DFT results

DFT-r2SCAN gives a neutral B vacancy in Sc3BC3 (#123) (supercell size: 28 atoms) an average DOS within approximately ±0.4 eV of the Fermi level of 0.301 states/eV per atom.